DFT results

## am-SiO2 with a surface OH concentration of 4.1 per nm², Si atom (in a molecule with no bond to the surface; bonded to N and 3 C) of intact adsorbed SiMe3(NEt2), coverage = 0.69/nm2
r²SCAN ΔSCF on r²SCAN+rVV10 geometries results
remark: not checked against measurements; one small patch, and a learned potential made the glass; the surface is metastable, as it has a lower form; at best metastable, as a reacted form is lower
core-level Si 2p3/2 binding-energy shift (relative to Si bonded to N and 3 C in gaseous SiMe3(NEt2)): 0.31 eV
initial-state part of the Si 2p3/2 shift (relative to Si bonded to N and 3 C in gaseous SiMe3(NEt2)): 0.93 eV
final-state (screening) part of the Si 2p3/2 shift (relative to Si bonded to N and 3 C in gaseous SiMe3(NEt2)): -0.62 eV